DFT results

- chalcopyrite BeSiAs₂, (110)-oriented surface, film thickness 15.1 Å: DFT-r2SCAN average nearest-neighbour interatomic distance 2.267 Å, vertical distance between the film's topmost and bottommost nuclei 13.72 Å, shortest interatomic distance 2.199 Å
- ReW₃ in Immm, (010)-oriented surface, film thickness 8.9 Å: DFT-r2SCAN average nearest-neighbour interatomic distance 2.667 Å, vertical distance between the film's topmost and bottommost nuclei 6.632 Å, shortest interatomic distance 2.610 Å